Calculated properties

PBEsol gives FeIrMn<sub>2</sub> (space group Fm-3m) (+1% [001] uniaxial strain) a calculated band gap of 0.00 eV.

PBE gives Cs2CdS2O6 (space group R-3m) (at 1.5 GPa) a calculated band gap of 3.03 eV.